Compound & Space group & System & Method & Remark & Result \\
\hline
single Cu atom inserted into the a-Si:H network at 10 at.% H & - & charge state q = +1, arithmetic mean over cells & DD-PBE0 on r²SCAN geometries & not checked against measurements; a learned potential made the glass & diffusion barrier for 10 Å of travel starting at the global-minimum site 1.12 eV \\
hydroxylated monoclinic HfO2(-111) surface (2.3 terminal OH/nm², 2.3 bridging OH/nm²) & - & Cl atom (in Cl3Zr; bonded to Zr, and to Hf of the surface; Cl-Zr 2.53 Å, Cl-surface Hf 2.69 Å) of the adsorbed product of the step O-H* + ZrCl4 → O-ZrCl3* + HCl, at a coverage of 0.76/nm² & r²SCAN on r²SCAN+rVV10 geometries & the product may have lower forms & Bader charge on Cl in the ground state -0.67 e; Bader charge of Cl with the core hole (hole charge included) 0.04 e; ΔN_Bader of the adsorbate (core-hole state minus ground state, overestimates charge transfer) 0.24 \\
perovskite SrTiO3 with 1 Hf for Ti in 4 formula units & - & stress-free, space group P1, pseudocubic axes a ≤ b ≤ c, single domain at 0 K and fixed strain & LDA & the same calculation in r2SCAN+rVV10 missed its lab check; a very soft mode makes the permittivity uncertain along one axis; functionals disagree over twofold along one direction; the cell is polar, so this may be a frozen ferroelectric's response; its symmetry isn't settled; omits the quantum motion that keeps real SrTiO3 non-polar & avg. static dielectric constant κ 214; εa(0) 329; static dielectric tensor component εbb 255; static permittivity εc 57.5 \\
a-In–Ga–Zn–O with cation ratio In:Ga:Zn = 1:1:2 & - & O atom (bonded to 2 Ga and 1 Zn; to 1 In, 2 Ga and 1 Zn without the defect; 3.93 Å from the defect) at interstitial H (charge +1; as a hydroxyl; nearest metals Ga at 2.3 Å, Zn at 2.4 Å, Ga at 2.7 Å, Zn at 2.9 Å and Ga at 3.6 Å) & HSE06 on r²SCAN geometries & such values missed their lab check; a learned potential made the glass; the sign means little, as η is near 1 & oxygen-17 quadrupolar coupling C_Q -4.45 MHz \\
gas-phase dissociative ionization e⁻ + CuCp(C2H4) → Cu(C2H4) + Cp⁺ + 2 e⁻ & - & - & ωB97M-V//ωB97X-D3(BJ) & not checked against measurements & thermochemical threshold at 0 K 12.10 eV \\
oxygen vacancy in amorphous In–Ga–Zn–O (In:Ga:Zn = 5:1:6) & - & number of atoms: 162, sample index: 4, Fermi level: CBM, reference: ½O2 & HSE06 & a learned potential made the glass; not checked against measurements; corrected for the glass's own relaxation & site-minimum formation energy, charge +2 2.14 eV; site-minimum formation energy, charge 0 2.76 eV \\
SiCl3I adsorbed on the Si-terminated NbSi2(10-12) surface & - & - & optB88-vdW//rev-vdW-DF2 & the same calculation in rev-vdW-DF2 missed its lab check on binding energies & harmonic free energy of adsorption at 10 Pa and 200 °C 0.65 eV; harmonic free energy of adsorption at 10 Pa and 300 °C 0.90 eV; harmonic free energy of adsorption at 10 Pa and 400 °C 1.14 eV \\
cubic cobalt aluminide & Pm-3m & boron interstitial, most favorable position, B surrounded by 2 Co and 4 Al atoms & r2SCAN & run without spin, though r2SCAN would give the crystal moments & B vibrational energy ħω (lowest of three modes, frozen host lattice) 75 meV; energy quantum of the second-highest of the three localised boron vibrations with the host held fixed 75 meV; energy of the highest of the three local vibrational modes of B in a frozen host lattice 129 meV \\